{"formula": "Sc2VAlO6", "sg": "R3", "xc": "hybrid DFT (HSE06)", "lattice constant a [Å]": 5.121, "lattice constant c [Å]": 13.60}
{"formula": "Cu2HgSiS4", "sg": "Pmn21", "case": "C substituting for S (site 3 of 3), 6.25% C", "xc": "hybrid DFT (HSE06)", "lattice constant a [Å]": 7.627, "lattice constant b [Å]": 6.542, "lattice constant c [Å]": 6.148, "mean distance from the doped site to its 4 nearest neighbours [Å]": 1.953, "change in volume per atom [%]": -1.991}
{"formula": "TaNi2Cu", "sg": "Pmmn", "xc": "DFT (r2SCAN)", "lattice constant a [Å]": 4.297, "lattice constant b [Å]": 5.204, "lattice constant c [Å]": 4.418, "density [g/cm³]": 12.16, "mean distance to the nearest neighbour [Å]": 2.500, "mean distance from Ta to its 12 nearest neighbours [Å]": 2.604}
{"formula": "MgLa4N", "sg": "P-1", "case": "substitutional C on the N site, 1 in every 6 substituted", "xc": "DFT (r2SCAN)", "lattice constant a [Å]": 6.490, "lattice constant b [Å]": 7.140, "lattice constant c [Å]": 8.472, "mean distance from the doped site to its 6 nearest neighbours [Å]": 2.606, "change in volume per atom [%]": 0.542}
{"formula": "Mg2Si2P3As", "sg": "C2", "xc": "DFT (r2SCAN)", "lattice constant a [Å]": 11.76, "lattice constant b [Å]": 5.754, "lattice constant c [Å]": 5.791}
{"formula": "Mg2CuInS4", "sg": "I-42m", "case": "substitutional Ag on the Cu site, 1 in every 4 substituted", "xc": "DFT (r2SCAN)", "lattice constant a [Å]": 5.652, "lattice constant c [Å]": 11.19, "mean distance from the doped site to its 4 nearest neighbours [Å]": 2.532, "change in volume per atom [%]": 1.850}
{"formula": "ZrTiNi2Ge2", "sg": "R3m", "case": "La substituting for Zr, 1 in 4", "xc": "DFT (r2SCAN)", "lattice constant a [Å]": 4.088, "lattice constant c [Å]": 20.35, "mean distance from the doped site to its 4 nearest neighbours [Å]": 2.644, "change in volume per atom [%]": 3.683}
{"formula": "rocksaline MgMoN2", "case": "substitutional Ti on the Mo site, 1 in every 8 substituted", "xc": "DFT (r2SCAN)", "lattice constant a [Å]": 2.922, "lattice constant c [Å]": 10.47, "mean distance from the doped site to its 6 nearest neighbours [Å]": 2.113, "change in volume per atom [%]": 0.277}
{"formula": "Ba3W2O9", "sg": "R-3m", "xc": "DFT (r2SCAN)", "lattice constant a [Å]": 5.742, "lattice constant c [Å]": 20.90}
{"formula": "TiCo2P2", "sg": "P-3m1", "xc": "DFT (r2SCAN)", "lattice constant a [Å]": 3.593, "lattice constant c [Å]": 5.732, "density [g/cm³]": 5.900, "mean distance to the nearest neighbour [Å]": 2.231, "shortest distance between two atoms [Å]": 2.151}
{"formula": "LaZn5Ga7", "sg": "C2", "xc": "DFT (r2SCAN)", "lattice constant a [Å]": 10.59, "lattice constant b [Å]": 8.971, "lattice constant c [Å]": 5.618}
{"formula": "KMoPO5Cl", "sg": "P4/nmm", "case": "substitutional Si on the P site, 1 in every 4 substituted", "xc": "DFT (r2SCAN)", "lattice constant a [Å]": 6.452, "lattice constant c [Å]": 7.343, "mean distance from the doped site to its 4 nearest neighbours [Å]": 1.622, "change in volume per atom [%]": -0.105}
{"formula": "HgZn2SeTe2", "sg": "Pm", "xc": "hybrid DFT (HSE06)", "lattice constant a [Å]": 7.529, "lattice constant b [Å]": 4.348, "lattice constant c [Å]": 10.63, "β of the conventional cell [°]": 90.19}
{"formula": "Cu3Au-type MnPt3", "case": "substitutional Ta on the Mn site, 1 in every 8 substituted", "xc": "DFT (PBEsol)", "lattice constant a [Å]": 3.883, "mean distance from the doped site to its 12 nearest neighbours [Å]": 2.746, "change in volume per atom [%]": 0.860}
{"formula": "Ga2Al4AsSb5", "sg": "Pmm2", "case": "substitutional Pb on the Ga site, 1 in every 8 substituted", "xc": "DFT (r2SCAN)", "lattice constant a [Å]": 4.321, "lattice constant b [Å]": 13.01, "lattice constant c [Å]": 6.103, "mean distance from the doped site to its 4 nearest neighbours [Å]": 2.898, "change in volume per atom [%]": 1.653}
{"formula": "NiAl5", "sg": "I4/mcm", "xc": "DFT (r2SCAN)", "lattice constant a [Å]": 6.173, "lattice constant c [Å]": 9.745}